crystal; space group; theory; result
CuVO₃; No. 15; r2SCAN meta-GGA; high-frequency dielectric constant ε∞ (r2SCAN) 8.46
antimony triazide (Sb(N₃)₃); No. 148; r2SCAN+rVV10; "crystallographic density Dx 2.94 g cm⁻³; decomposition energy (negative if stable) 607 meV/atom; cohesive energy 4.02 eV atom⁻¹"